Computed values

With rev-vdW-DF2, we obtain for cyclo-CCHCH2CH2CHCH adsorbed on Co(0001) a net adsorbate charge (Bader partitioning of the electron density) of -0.56 e, a ΔΦ upon adsorption (1 adsorbate per 0.85 nm²) of -1.01 eV and a highest adsorbate normal-mode frequency (harmonic approximation) of 3006 cm^-1.
With rev-vdW-DF2, we obtain for CCCHCHCHCO adsorbed on Cu(111) a net adsorbate charge (Bader partitioning of the electron density) of -0.41 e, a ΔΦ upon adsorption (1 adsorbate per 0.9 nm²) of -0.87 eV and a highest adsorbate normal-mode frequency (harmonic approximation) of 3088 cm^-1.
With r2SCAN+rVV10, we obtain for MoF6 on the chlorinated monoclinic HfO2(-111) slab, terminal Cl at 2.3 nm⁻² and bridging Cl at 6.9 nm⁻² (molecularly adsorbed at 0.76 per nm²) a Bader net charge on the adsorbed molecule or its fragments of -0.03 e and a VL shift upon adsorption of -0.08 eV.
With rev-vdW-DF2, we obtain for Ru(cyclo[CCHCHCHCHCH])(chd) adsorbed on Ru(10-11) (chd: 1,3-cyclohexadiene) a net adsorbate charge (Bader partitioning of the electron density) of -0.44 e, a ΔΦ upon adsorption (1 adsorbate per 1.59 nm²) of -0.95 eV and a highest adsorbate normal-mode frequency (harmonic approximation) of 3087 cm^-1.
With r2SCAN+rVV10, we obtain for NH3 on clean InAs(110) (molecularly adsorbed at 0.64 per nm²) a Bader net charge on the adsorbed molecule or its fragments of 0.08 e and a VL shift upon adsorption of -0.41 eV.
With r2SCAN+rVV10, we obtain for (3-dimethylaminopropyl)dimethylindium adsorbed on bare wurtzite ZnO(10-10) (molecularly adsorbed at 0.75 per nm²) (remark: partly dissociated, with a bond stretched by over 18%) a Bader net charge on the adsorbed molecule or its fragments of 0.11 e and a VL shift upon adsorption of -0.78 eV.
With r2SCAN+rVV10, we obtain for SiH2(NMe2)2 adsorbed on Si(100)-(2×1), with one OH and one H on each dimer, and every OH on the same side of the row (molecularly adsorbed at 0.85 per nm²) a Bader net charge on the adsorbed molecule or its fragments of 0.09 e and a VL shift upon adsorption of -0.50 eV.
With r2SCAN+rVV10, we obtain for BMe3 adsorbed on bare anatase TiO2(101) (molecularly adsorbed at 0.86 per nm²) a Bader net charge on the adsorbed molecule or its fragments of 0.02 e and a VL shift upon adsorption of -0.26 eV.